First-principles data

Within HSE06@PBE, GeSiO4 (space group I41md) is found to have a theoretical lowest direct bandgap of 4.595 eV.
Within PBEsol, Pb2SnTiO6 (space group R3m) is found to have a theoretical lowest direct bandgap of 2.681 eV.
As measured, unstrained LiF (Fm-3m) has a band gap of 13.7 eV (single crystal, optical absorption). wurtzite LiF (space group P63mc) (-1% biaxial strain in the (0001) plane) was studied in PBE0@PBE, where its theoretical lowest direct bandgap equals 10.73 eV.
PbCd5S2Se4 (space group Cm) (-0.75% uniaxial strain along [010]) was studied in PBE0, where its theoretical lowest direct bandgap equals 2.865 eV.